Relaxed structures from a DFT study of interstitial Cu near the interface of amorphous HfO2 on amorphous InGaZn4O7

They can include metastable forms and reference structures, such as a clean host or a free molecule. Learned potentials proposed many of the starting structures, and made any amorphous part.

A periodic cell (CuGa11Hf40In11O157Zn44, charge +4, net moment 1 μB), relaxed in r2SCAN:
264
Lattice="11 0 0 0 11 0 0 0 26.5684" pbc="T T T"
O 4.45 8.466 0.114
O 2.924 6.29 0.571
O 0.19 7.264 0.589
In 1.25 2.547 0.933
Cu 7.197 7.004 0.961
O 6.756 8.813 1.042
O 9.644 9.477 0.963
Zn 0.077 10.756 1.006
O 1.898 9.961 1.075
Zn 5.725 1.694 1.295
O 6.165 5.453 1.327
Zn 2.75 8.247 1.275
Zn 9.696 5.058 1.382
O 0.765 4.532 1.528
O 5.139 10.845 1.483
In 7.916 10.458 1.668
Zn 4.372 5.976 1.94
Zn 3.254 0.009 2.052
O 10.74 1.463 2.091
O 8.655 6.636 2.208
Zn 10.184 7.955 2.182
O 2.536 1.821 2.411
O 5.29 3.172 2.428
O 7.638 1.351 2.47
Zn 5.404 9.077 2.615
O 8.854 3.97 2.741
Zn 6.816 4.247 2.74
O 4.073 7.743 2.81
Ga 9.19 2.17 2.914
Zn 1.425 5.164 3.198
O 3.39 5.355 3.559
O 6.96 9.847 3.623
Zn 0.934 1.804 3.745
In 3.682 3.163 3.698
O 0.009 6.472 3.677
O 10.141 9.108 3.926
O 3.934 10.559 3.922
In 8.951 5.712 4.21
Zn 5.748 0.267 4.321
O 1.667 3.494 4.407
O 2.106 8.35 4.534
O 9.924 1.814 4.611
O 7.021 4.868 4.589
Ga 3.519 6.995 4.598
Ga 0.334 7.924 4.784
Zn 10.19 10.876 4.786
Zn 8.123 8.947 4.865
O 5.002 2.07 4.982
O 1.237 0.268 5.094
Ga 2.717 10.005 5.136
Zn 6.34 3.352 5.526
O 8.223 7.197 5.614
O 5.013 7.398 5.614
Zn 1.019 4.685 5.895
O 9.998 4.954 5.887
Zn 6.438 6.143 6.11
O 8.866 10.341 6.139
Zn 9.554 3.057 6.186
O 2.372 6.101 6.19
O 5.997 10.849 6.325
Ga 1.162 1.368 6.639
O 0.047 7.914 6.587
Zn 4.66 1.301 6.737
O 7.742 2.422 6.729
Zn 5.314 8.977 6.714
O 3.277 9.476 6.849
Ga 7.658 0.512 6.939
O 0.469 3.028 6.928
O 5.316 4.514 6.862
O 2.837 1.116 7.35
In 9.432 6.58 7.352
Zn 3.663 5.301 7.468
Zn 1.969 7.678 7.539
Zn 10.287 9.576 7.458
O 10.997 0.397 7.688
O 7.59 5.547 7.921
O 6.333 8.346 8.296
In 6.541 3.676 8.432
Ga 2.664 10.473 8.441
O 5.211 2.022 8.471
O 7.691 0.283 8.742
Zn 0.647 3.902 8.735
O 10.676 5.575 8.728
O 1.358 9.167 8.748
O 3.444 6.93 8.818
O 9.373 8.392 8.759
O 2.61 4.174 8.861
Zn 3.309 2.381 9.192
Ga 0.238 0.957 9.448
Zn 4.636 8.365 9.408
Zn 5.759 0.558 9.595
In 6.743 6.482 9.583
O 4.199 10.26 9.551
O 2.052 0.797 9.793
In 7.7 9.367 9.802
O 10.734 2.632 9.879
O 5.341 4.926 9.994
In 10.924 8.96 10.324
Zn 8.277 1.386 10.424
O 7.365 3.148 10.393
In 3.284 5.527 10.432
O 10.11 10.902 10.391
Ga 10.298 5.922 10.467
O 6.075 8.036 10.822
O 8.437 6.141 10.853
O 4.053 2.155 11.026
O 0.573 7.129 11.035
O 6.913 0.019 11.087
Zn 5.576 3.389 11.354
In 3.377 0.047 11.487
O 8.949 8.905 11.521
Zn 8.427 4.288 11.625
O 10.428 4.584 11.75
Zn 10.819 2.662 11.843
O 1.627 9.84 11.889
O 2.29 4.631 12.086
O 3.733 6.929 12.069
Zn 2.093 7.986 12.103
O 9.109 1.646 12.274
Zn 9.398 10.669 12.26
Zn 2.767 2.706 12.457
Zn 8.28 7.391 12.504
Ga 5.18 8.01 12.528
O 4.726 9.795 12.55
Zn 6.38 10.833 12.936
Zn 0.597 5.537 13.049
O 1.02 1.842 13.143
O 5.159 4.075 13.136
O 3.756 1.024 13.435
O 6.529 7.091 13.423
O 8.191 4.153 13.561
Zn 3.518 5.207 13.579
Zn 1.071 10.871 13.556
O 1.372 7.265 13.744
O 6.558 1.661 13.751
Ga 8.282 2.314 13.83
O 9.564 6.702 13.813
O 10.237 10.077 13.926
Zn 6.478 5.127 14.011
Zn 10.682 8.191 14.289
O 7.181 9.658 14.31
O 3.008 3.288 14.434
O 0.01 4.362 14.648
Zn 4.098 10.392 14.612
Hf 4.855 2.317 14.671
O 4.513 8.373 14.729
O 2.141 10.049 14.985
O 9.316 1.55 15.143
Hf 1.19 2.824 15.08
Hf 9.301 5.309 15.272
Hf 2.583 7.895 15.334
O 3.135 5.949 15.369
Hf 8.748 10.379 15.399
Hf 6.564 7.92 15.497
O 7.311 5.972 15.616
O 4.8 0.777 16.022
O 5.233 3.891 15.968
O 0.6 8.181 16.091
O 8.582 8.399 16.088
O 8.261 3.803 16.211
O 0.845 1.299 16.259
O 7.564 0.514 16.566
O 1.992 3.56 16.86
O 10.211 10.198 16.858
Hf 3.546 4.859 17.044
O 5.351 6.549 16.985
O 5.937 9.114 17.016
Hf 1.352 10.374 16.983
O 9.864 5.992 17.073
O 2.925 8.798 17.146
Hf 8.823 2.114 17.152
Hf 6.675 4.738 17.355
Hf 10.201 7.946 17.517
Hf 5.861 0.096 17.661
O 10.289 3.4 18.116
Hf 4.5 7.961 18.155
O 2.155 0.614 18.311
O 10.203 0.901 18.294
O 7.323 2.857 18.29
Hf 1.084 2.279 18.371
O 3.022 6.28 18.397
O 4.955 4.283 18.471
O 0.532 9.232 18.627
O 7.748 5.86 18.756
O 8.829 8.602 18.926
O 4.712 9.901 18.945
O 7.472 0.21 19.033
O 5.144 1.509 19.203
Hf 9.627 5.075 19.199
O 0.222 6.65 19.2
O 2.314 3.746 19.342
Hf 9.3 10.541 19.625
O 5.64 7.396 19.795
Hf 4.228 3.235 20.041
Hf 1.83 5.641 20.086
Hf 7.23 1.989 20.248
Hf 7.689 7.574 20.222
O 0.616 1.947 20.447
O 8.644 3.648 20.414
Hf 1.168 8.855 20.432
Hf 4.414 10.974 20.568
O 2.458 10.339 20.747
O 9.008 1.164 20.777
O 10.935 4.632 20.798
O 2.723 7.547 20.763
O 9.023 6.369 20.972
O 10.885 10.327 21.048
O 5.938 3.38 21.116
O 3.624 5 21.195
O 3.433 1.683 21.252
O 8.393 9.491 21.307
O 6.226 0.521 21.426
Hf 10.045 2.77 21.556
Hf 4.734 7.293 21.643
Hf 1.605 0.85 21.845
O 4.828 9.399 21.819
O 0.064 7.942 22.034
O 6.777 7.888 22.115
O 1.426 5.856 22.296
Hf 10.23 5.925 22.538
Hf 6.711 9.972 22.607
O 5.756 5.819 22.686
O 7.963 2.498 22.768
O 1.653 3.043 22.783
O 10.791 1.072 22.935
Hf 10.032 9.771 22.887
Hf 6.538 3.983 22.977
Hf 2.87 4.501 23.029
O 1.507 9.754 23.142
O 10.366 3.927 23.337
O 8.235 5.376 23.45
O 3.73 7.427 23.391
Hf 1.705 7.678 23.394
O 4.558 3.395 23.578
O 8.379 10.751 23.619
O 9.033 7.999 23.696
O 2.317 1.063 23.981
Hf 7.142 7.032 24.02
O 5.859 0.59 24.156
Hf 0.445 2.334 24.431
O 6.195 8.883 24.448
O 0.149 6.71 24.475
Hf 7.868 1.415 24.642
Hf 4.246 1.644 24.628
O 2.54 5.649 24.684
Zn 8.963 4.139 24.896
O 10.721 9.689 24.912
O 7.024 3.382 25.006
Hf 1.851 10.35 25.171
O 9.581 2.188 25.282
O 5.704 6.053 25.301
O 2.19 8.323 25.277
Hf 3.96 7.033 25.429
O 3.801 10.844 25.614
O 1.483 3.564 25.697
Hf 9.956 8.018 25.68
O 8.107 7.256 25.928
Hf 5.615 10.018 26.046
O 0.857 0.928 26.113
O 10.044 5.049 26.135
Zn 5.753 4.263 26.238
Hf 1.062 5.594 26.192
O 4.729 2.547 26.311
O 7.239 0.359 26.37

A periodic cell (CuGa11Hf40In11O157Zn44, charge +4, net moment 1 μB), relaxed in r2SCAN:
264
Lattice="11 0 0 0 11 0 0 0 26.5684" pbc="T T T"
O 4.434 8.585 0.141
O 2.934 6.471 0.642
O 10.765 6.899 0.628
In 1.589 2.512 0.794
O 6.849 8.99 0.884
O 9.746 9.496 0.9
Zn 9.141 5.674 1.046
Cu 6.885 7.167 0.998
Zn 0.179 10.813 1.033
O 6.154 5.47 1.303
Zn 5.876 1.795 1.427
O 1.303 4.463 1.434
Zn 2.901 8.378 1.461
O 1.875 9.962 1.453
O 5.22 10.948 1.524
In 8.009 10.56 1.592
O 10.905 1.611 1.96
Zn 4.389 5.996 1.965
Zn 3.351 0.052 2.126
O 7.819 1.513 2.26
Zn 10.095 8.078 2.265
O 8.948 4.225 2.396
O 8.471 6.96 2.447
O 2.666 1.861 2.454
Ga 9.345 2.416 2.645
O 5.404 3.223 2.61
Zn 5.566 9.168 2.565
Zn 6.89 4.374 2.743
O 4.275 7.796 2.864
Zn 1.461 5.201 3.18
O 3.442 5.434 3.605
O 0.1 6.553 3.63
O 7.085 9.992 3.595
Zn 0.997 1.884 3.664
In 3.731 3.228 3.759
O 10.213 9.209 3.956
O 4.016 10.58 3.981
In 9.032 5.821 4.157
Zn 5.789 0.285 4.382
O 9.939 1.977 4.424
O 1.708 3.559 4.409
O 2.197 8.386 4.541
O 7.182 4.848 4.619
Ga 3.62 7.056 4.616
Zn 10.181 0.038 4.702
Ga 0.416 7.987 4.765
Zn 8.195 8.997 4.827
O 5.027 2.08 5.048
O 1.271 0.349 5.062
Ga 2.746 10.065 5.141
Zn 6.382 3.362 5.496
O 8.257 7.268 5.639
O 5.067 7.405 5.705
O 10.044 5.024 5.844
Zn 1.053 4.738 5.892
Zn 9.566 3.122 6.071
Zn 6.52 6.152 6.114
O 8.92 10.449 6.1
O 2.401 6.134 6.239
O 6.04 10.863 6.379
Ga 1.196 1.416 6.615
O 0.089 7.959 6.565
O 7.788 2.462 6.734
Zn 4.691 1.318 6.784
Zn 5.351 9.005 6.757
O 0.463 3.057 6.894
O 5.357 4.53 6.859
O 3.306 9.534 6.859
Ga 7.7 0.561 6.953
In 9.456 6.621 7.338
O 2.856 1.173 7.382
Zn 10.287 9.607 7.393
Zn 3.709 5.325 7.474
Zn 1.994 7.692 7.54
O 0.081 0.381 7.668
O 7.602 5.596 7.96
In 6.581 3.704 8.428
O 6.35 8.386 8.376
Ga 2.662 10.504 8.429
O 5.231 2.056 8.517
Zn 0.64 3.922 8.701
O 10.683 5.606 8.721
O 9.408 8.438 8.737
O 7.716 0.315 8.755
O 3.486 6.951 8.837
O 1.424 9.154 8.781
O 2.609 4.192 8.887
Zn 3.318 2.401 9.197
Ga 0.222 0.969 9.418
Zn 4.627 8.404 9.461
Zn 5.758 0.569 9.613
In 6.715 6.521 9.624
O 4.184 10.295 9.58
O 2.031 0.819 9.805
O 10.674 2.64 9.806
In 7.734 9.391 9.803
O 5.337 4.941 10.039
In 10.956 8.969 10.303
Zn 8.274 1.39 10.428
O 7.352 3.15 10.412
In 3.279 5.572 10.44
O 10.118 10.908 10.385
Ga 10.287 5.94 10.457
O 8.427 6.16 10.864
O 6.009 8.067 10.901
O 6.905 0.011 11.088
O 4.044 2.122 11.069
O 0.556 7.133 11.054
Zn 5.561 3.392 11.366
In 3.276 0.016 11.463
O 8.958 8.907 11.517
Zn 8.414 4.301 11.614
O 10.411 4.575 11.715
Zn 10.76 2.647 11.762
O 1.576 9.811 11.926
O 2.282 4.652 12.086
O 3.702 6.931 12.136
Zn 2.032 7.962 12.188
O 9.089 1.611 12.29
Zn 2.685 2.745 12.319
Zn 9.467 10.653 12.267
Zn 8.298 7.407 12.518
Ga 5.143 8.013 12.624
O 4.687 9.869 12.645
Zn 6.439 10.805 12.933
O 1.024 1.812 12.953
Zn 0.543 5.466 13.069
O 5.14 4.05 13.182
O 6.561 7.086 13.429
O 3.643 0.925 13.498
O 8.171 4.118 13.544
Zn 3.503 5.175 13.588
Zn 1.061 10.844 13.696
O 6.53 1.637 13.766
Ga 8.271 2.285 13.845
O 9.545 6.643 13.837
O 1.348 7.139 13.802
Zn 6.492 5.145 13.937
O 10.209 9.998 13.95
O 2.979 3.078 14.318
Zn 10.676 8.121 14.33
O 7.151 9.632 14.334
O 10.936 4.229 14.61
Hf 4.859 2.296 14.721
O 4.527 8.213 14.697
Zn 4.127 10.248 14.669
O 2.222 9.752 14.889
Hf 1.12 2.645 14.97
O 9.308 1.53 15.17
Hf 9.271 5.228 15.274
O 3.079 5.745 15.42
Hf 2.58 7.727 15.39
Hf 8.73 10.331 15.412
Hf 6.559 7.855 15.538
O 0.935 0.837 15.649
O 7.271 5.904 15.608
O 4.774 0.677 15.985
O 5.096 3.778 16.05
O 0.594 8.111 16.139
O 8.562 8.352 16.099
O 8.171 3.745 16.199
O 7.513 0.483 16.545
O 1.883 3.299 16.758
O 10.17 10.118 16.9
Hf 1.335 10.237 16.894
O 5.364 6.556 17.001
O 5.898 9.09 17.024
O 9.834 5.937 17.066
O 2.927 8.745 17.15
Hf 8.715 2.082 17.183
Hf 3.383 4.677 17.15
Hf 6.606 4.731 17.368
Hf 10.182 7.888 17.57
Hf 5.829 0.061 17.677
O 2.007 0.643 18.109
O 10.239 3.36 18.09
O 10.186 0.892 18.218
Hf 4.481 7.916 18.191
O 7.257 2.862 18.324
O 2.958 6.252 18.365
Hf 0.996 2.275 18.48
O 4.896 4.29 18.496
O 7.699 5.824 18.728
O 0.509 9.195 18.675
O 8.779 8.573 18.93
O 7.464 0.226 19.012
O 4.697 9.876 18.974
O 5.114 1.484 19.208
O 2.317 3.801 19.171
Hf 9.566 5.051 19.178
O 0.158 6.615 19.187
Hf 9.283 10.512 19.595
O 5.593 7.368 19.851
Hf 4.196 3.235 20.077
Hf 1.796 5.644 20.103
Hf 7.197 1.97 20.306
Hf 7.638 7.596 20.278
O 8.638 3.618 20.395
O 0.607 1.964 20.458
Hf 1.127 8.861 20.502
Hf 4.385 10.979 20.581
O 2.678 7.513 20.729
O 2.418 10.356 20.674
O 8.991 1.122 20.768
O 10.93 4.615 20.765
O 8.961 6.328 20.932
O 5.907 3.425 21.081
O 10.826 10.34 21.054
O 3.353 1.698 21.163
O 3.502 4.903 21.244
O 8.326 9.466 21.284
O 6.183 0.502 21.454
Hf 10.008 2.72 21.556
Hf 4.672 7.338 21.711
Hf 1.589 0.813 21.879
O 4.761 9.401 21.856
O 10.917 7.906 22.076
O 6.729 7.885 22.174
O 1.37 5.84 22.357
Hf 10.186 5.851 22.465
O 7.848 2.5 22.658
O 5.682 5.849 22.744
Hf 6.638 9.953 22.681
O 1.603 3.025 22.834
Hf 9.949 9.846 22.9
O 10.806 1.088 22.988
Hf 6.499 4.016 22.954
O 1.457 9.662 23.017
Hf 2.824 4.469 23.148
O 10.261 3.9 23.231
O 8.244 5.454 23.425
O 3.582 7.435 23.41
Hf 1.536 7.63 23.47
O 8.298 10.852 23.537
O 4.574 3.402 23.585
O 2.49 0.849 23.752
O 8.788 8.242 23.909
Hf 7.073 7.005 24.118
O 5.711 0.582 24.259
Hf 0.406 2.454 24.523
O 10.955 6.715 24.532
O 6.089 8.864 24.507
Hf 7.733 1.458 24.621
Hf 4.065 1.806 24.831
O 2.457 5.673 24.783
O 10.731 9.685 24.834
Zn 9.044 4.138 24.875
O 7.1 3.523 24.954
Hf 1.831 10.388 25.015
O 9.485 2.092 25.173
O 5.603 6.126 25.342
O 2.075 8.366 25.328
O 2.325 2.973 25.425
Hf 3.899 7.164 25.464
Hf 9.828 8.082 25.665
O 10.88 4.146 25.772
O 3.649 10.995 25.823
O 0.842 0.898 26.022
O 8.256 6.712 26.017
Hf 5.57 10.178 26.051
Zn 5.827 4.335 26.25
O 7.286 0.377 26.309
O 4.982 2.589 26.421
Hf 1.111 5.629 26.355

A periodic cell (CuGa11Hf40In11O157Zn44, charge +4, net moment 1 μB), relaxed in r2SCAN:
264
Lattice="11 0 0 0 11 0 0 0 26.5684" pbc="T T T"
O 7.494 8.909 0.117
O 4.804 8.412 0.235
O 2.906 6.574 0.602
O 10.656 7.061 0.616
Cu 6.697 7.26 0.58
In 1.565 2.677 0.74
Zn 9.024 5.727 1.108
O 9.778 9.655 1.111
Zn 0.188 10.943 1.077
O 6.044 5.579 1.234
O 1.964 10.043 1.199
Zn 6.01 1.767 1.323
O 1.286 4.607 1.406
Zn 2.937 8.428 1.386
O 5.41 10.775 1.492
In 7.887 10.49 1.598
Zn 3.458 0.139 1.903
Zn 4.313 6.051 1.946
O 10.92 1.736 1.96
O 2.701 1.892 2.337
Zn 10.123 8.107 2.338
O 7.819 1.434 2.365
O 8.888 4.231 2.415
O 8.503 7.013 2.525
O 5.484 3.177 2.551
Ga 9.311 2.427 2.671
Zn 6.822 4.508 2.698
O 4.143 7.801 2.895
Zn 5.341 9.226 2.89
Zn 1.482 5.225 3.182
Zn 1.031 1.91 3.617
O 3.473 5.419 3.611
O 7.054 9.901 3.568
In 3.776 3.231 3.669
O 0.147 6.571 3.679
O 4.07 10.615 3.876
O 10.248 9.226 4.035
In 9.03 5.834 4.175
Zn 5.867 0.4 4.341
O 9.95 1.989 4.438
O 1.748 3.556 4.375
O 7.134 4.908 4.593
O 2.208 8.435 4.608
Zn 10.204 0.068 4.713
Ga 3.574 7.033 4.673
Ga 0.442 7.997 4.821
Zn 8.231 8.991 4.827
O 1.338 0.406 5.022
O 5.035 2.117 5.026
Ga 2.804 10.124 5.092
Zn 6.384 3.411 5.486
O 8.256 7.279 5.679
O 5.071 7.456 5.673
O 10.044 5.03 5.846
Zn 1.059 4.731 5.853
Zn 9.576 3.13 6.073
Zn 6.508 6.192 6.107
O 8.925 10.467 6.097
O 2.416 6.137 6.221
O 6.075 10.908 6.315
Ga 1.226 1.448 6.591
O 0.098 7.94 6.614
O 7.792 2.492 6.725
Zn 5.375 9.048 6.748
Zn 4.701 1.329 6.765
O 3.4 9.681 6.815
Ga 7.714 0.592 6.947
O 0.478 3.079 6.882
O 5.368 4.563 6.863
O 2.87 1.251 7.396
In 9.45 6.622 7.357
Zn 10.284 9.62 7.388
Zn 3.712 5.318 7.489
O 0.113 0.39 7.634
Zn 1.94 7.638 7.601
O 7.61 5.602 7.983
In 6.591 3.715 8.426
O 6.352 8.405 8.367
Ga 2.686 10.534 8.403
O 5.25 2.065 8.501
O 7.721 0.33 8.746
Zn 0.646 3.93 8.696
O 10.704 5.621 8.725
O 9.417 8.456 8.739
O 3.473 6.953 8.831
O 1.46 9.172 8.761
O 2.613 4.207 8.889
Zn 3.329 2.412 9.187
Ga 0.231 0.972 9.393
Zn 4.627 8.41 9.445
Zn 5.761 0.584 9.613
In 6.72 6.525 9.639
O 4.195 10.305 9.572
O 2.034 0.817 9.796
O 10.679 2.642 9.791
In 7.74 9.402 9.796
O 5.335 4.947 10.042
In 10.978 8.983 10.293
Zn 8.275 1.398 10.426
O 7.357 3.159 10.415
O 10.126 10.913 10.364
In 3.281 5.576 10.451
Ga 10.298 5.947 10.465
O 8.439 6.164 10.871
O 6.002 8.07 10.894
O 0.576 7.143 11.031
O 6.91 0.014 11.082
O 4.05 2.12 11.056
Zn 5.563 3.393 11.364
In 3.276 0.008 11.452
O 8.962 8.91 11.511
Zn 8.423 4.304 11.62
Zn 10.769 2.641 11.75
O 10.423 4.572 11.713
O 1.573 9.807 11.918
O 2.287 4.64 12.093
O 3.698 6.931 12.131
Zn 2.029 7.959 12.196
O 9.097 1.608 12.284
Zn 2.69 2.731 12.317
Zn 9.475 10.652 12.256
Zn 8.304 7.415 12.525
Ga 5.142 8.006 12.623
O 4.684 9.862 12.641
O 1.025 1.804 12.946
Zn 6.439 10.793 12.926
Zn 0.546 5.443 13.085
O 5.143 4.037 13.185
O 6.561 7.074 13.422
O 3.647 0.916 13.486
O 8.176 4.108 13.547
Zn 3.504 5.149 13.599
Zn 1.058 10.832 13.695
O 6.537 1.624 13.765
Ga 8.277 2.275 13.844
O 9.54 6.632 13.845
O 1.339 7.124 13.799
Zn 6.496 5.135 13.934
O 10.203 9.988 13.943
O 2.981 3.056 14.322
Zn 10.671 8.113 14.333
O 7.144 9.614 14.326
O 10.932 4.217 14.619
Hf 4.865 2.277 14.723
O 4.522 8.193 14.694
Zn 4.12 10.231 14.67
O 2.217 9.728 14.88
Hf 1.117 2.628 14.973
O 9.31 1.518 15.171
Hf 9.268 5.218 15.287
O 3.068 5.721 15.422
Hf 2.572 7.704 15.389
Hf 8.721 10.319 15.406
Hf 6.549 7.838 15.539
O 0.946 0.815 15.639
O 7.267 5.889 15.61
O 4.772 0.657 15.982
O 5.098 3.758 16.054
O 0.588 8.088 16.142
O 8.552 8.338 16.098
O 8.171 3.732 16.208
O 7.507 0.469 16.542
O 1.872 3.269 16.761
O 10.178 10.1 16.868
Hf 1.329 10.221 16.89
O 5.356 6.535 16.997
O 5.89 9.07 17.026
O 9.829 5.926 17.083
O 2.906 8.725 17.147
Hf 8.712 2.062 17.188
Hf 3.372 4.646 17.156
Hf 6.593 4.71 17.372
Hf 10.166 7.885 17.568
Hf 5.824 0.041 17.683
O 2 0.614 18.121
O 10.233 3.339 18.105
O 10.178 0.864 18.216
Hf 4.463 7.892 18.185
O 7.25 2.845 18.326
O 2.945 6.221 18.355
Hf 0.983 2.244 18.498
O 4.884 4.263 18.504
O 7.69 5.812 18.739
O 0.467 9.208 18.688
O 8.763 8.569 18.923
O 7.464 0.209 19.012
O 4.661 9.859 18.959
O 5.094 1.46 19.202
O 2.306 3.773 19.167
Hf 9.567 5.04 19.194
O 0.162 6.624 19.212
Hf 9.284 10.494 19.634
O 5.575 7.346 19.828
Hf 4.172 3.202 20.088
Hf 1.793 5.613 20.115
Hf 7.627 7.555 20.245
Hf 7.191 1.954 20.295
O 8.633 3.61 20.405
O 0.595 1.919 20.471
Hf 1.089 8.81 20.498
Hf 4.354 10.953 20.574
O 2.675 7.487 20.69
O 8.987 1.12 20.771
O 10.935 4.59 20.768
O 2.396 10.287 20.759
O 8.976 6.324 20.925
O 5.894 3.39 21.073
O 10.821 10.309 21.104
O 3.323 1.658 21.166
O 3.459 4.841 21.267
O 8.328 9.457 21.293
O 6.169 0.481 21.43
Hf 10.012 2.713 21.565
Hf 4.639 7.338 21.685
O 4.769 9.381 21.824
Hf 1.562 0.771 21.926
O 6.731 7.861 22.124
O 10.905 7.888 22.097
O 1.36 5.828 22.375
Hf 10.181 5.841 22.49
Hf 6.66 9.939 22.635
O 7.835 2.479 22.658
O 5.672 5.826 22.655
O 1.57 2.985 22.817
Hf 6.48 3.999 22.939
O 10.775 1.082 23.023
Hf 9.975 9.797 22.986
Hf 2.787 4.434 23.192
O 1.308 9.668 23.158
O 10.238 3.9 23.253
O 8.212 5.425 23.367
O 3.541 7.413 23.377
Hf 1.481 7.604 23.537
O 4.562 3.371 23.569
O 8.299 10.821 23.584
O 2.501 0.777 23.793
Hf 7.042 6.962 24.017
O 8.709 8.236 23.961
O 5.742 0.553 24.228
O 5.937 8.803 24.382
Hf 0.385 2.48 24.524
O 10.916 6.708 24.542
Hf 7.762 1.497 24.59
Hf 4.071 1.772 24.808
O 2.443 5.706 24.801
O 7.073 3.52 24.942
Zn 9.026 4.237 24.945
O 10.649 9.658 25.004
Hf 1.808 10.383 25.137
O 9.472 2.156 25.218
O 5.565 6.044 25.213
O 2.359 2.987 25.334
Hf 3.937 7.18 25.416
O 2.167 8.383 25.359
O 10.944 4.174 25.782
O 3.74 10.921 25.838
Hf 9.473 8.276 25.89
Hf 5.683 10.156 25.933
O 0.853 0.98 26.045
O 8.232 6.442 25.988
Zn 5.783 4.316 26.241
Hf 1.02 5.799 26.318
O 7.226 0.526 26.352
O 4.947 2.557 26.419
